Computed values

Cs3Rb3Y2F12 (space group R3); r²SCAN; E_f: -3.54 eV/atom
TiAl₂ (space group P4/nmm); r²SCAN; E_f: -0.45 eV/atom
K2Sr2W3O12 (space group P1); r²SCAN; E_f: -2.62 eV/atom
MnFe₂O₄ (space group Pmma); r²SCAN; E_f: -1.74 eV/atom; vs observed: MnFe2O4 (cubic, Fd-3m): formation enthalpy -1226 kJ/mol (298 K)
Cs₂MoICl₅ (space group C2); r2SCAN+U+rVV10; E_f: -1.61 eV/atom
V₂Mn₂Fe₅Al₄ (space group Cmcm); r²SCAN; E_f: -0.22 eV/atom
Cs₂CuO₂ (space group P4₂/mbc); r²SCAN; E_f: -1.01 eV/atom
Ba₂S₃ (space group I4₁md); r2SCAN+rVV10; E_f: -1.96 eV/atom
Na₃FeO₂ (space group Fmmm); r²SCAN; E_f: -1.24 eV/atom
Li₂BaGe (space group Pmmn); r²SCAN; E_f: -0.47 eV/atom
MgTeO₃ (space group R3c); r2SCAN+rVV10; E_f: -1.73 eV/atom
Eu₂Ru₃IrAs₄ (space group C222); r²SCAN; E_f: -0.78 eV/atom
RbPuO₄ (space group P4/mmm); r²SCAN; E_f: -2.35 eV/atom
MgTiCu₂ (space group P4/mmm); r²SCAN; E_f: -0.08 eV/atom
Cs3Co2O5 (space group C2/m); r2SCAN+U; E_f: -1.38 eV/atom
GdAlO₃ perovskite; PBE; E_f: -3.25 eV/atom; vs observed: formation enthalpy -1785 kJ/mol (perovskite, 298 K)
Na₅TlS₄ (space group I-42d); r²SCAN; E_f: -0.92 eV/atom
Mn₃FeGaSe₆ (space group P6₃); r²SCAN; E_f: -0.72 eV/atom
Co₃O₅ (space group C2/c); r2SCAN+U; E_f: -1.05 eV/atom
rock-salt CrN (space group Fm-3m); r²SCAN; E_f: -0.83 eV/atom; vs observed: formation enthalpy -29 kcal/mol (298 K)
CuMnRhO₄ (space group Imma); r²SCAN; E_f: -1.33 eV/atom
WMoO6 (space group P21); r2SCAN+U; E_f: -2.04 eV/atom
Pb₂FeWO₆ (space group R-3); r2SCAN+rVV10; E_f: -1.79 eV/atom
Tb₂Ir₂CuZn (space group C2/m); r²SCAN; E_f: -0.68 eV/atom
Ag₂CdSnTe₄ (space group I4/mmm), ISPIN = 1; r2SCAN+rVV10; E_f: -0.18 eV/atom
PdF₄ (space group Pna2₁); r²SCAN; E_f: -1.36 eV/atom
iridarsenite (IrAs₂), ISPIN = 1; r²SCAN; E_f: -0.56 eV/atom
LaH(CN2) (space group P21/m); PBEsol; E_f: -0.79 eV/atom
HgAl2Te2Cl4 (space group P21); r2SCAN+D4; E_f: -1.16 eV/atom
NiMnVO₄ (space group Imma); r2SCAN+U; E_f: -2.02 eV/atom
WOs (space group Pm-3m); PBE; E_f: 0.43 eV/atom
Li3ZnH5 (space group I4/mcm); PBE; E_f: -0.18 eV/atom